* amorphous InGaZnO4 quenched at 270 K/ps, O atom (bonded to 2 In, 1 Ga and 1 Zn; 3.92 Å from the defect) at interstitial H (charge +1; as a hydroxyl; nearest metals Zn at 2.4 Å, Zn at 2.5 Å, Ga at 2.6 Å, In at 2.8 Å and Zn at 2.8 Å): r2SCAN (remark: such values missed their lab check; a learned potential made the glass; includes a lasting rearrangement of the glass) ¹⁷O quadrupole coupling constant (C_Q) 3.08 MHz, EFG asymmetry parameter η 0.46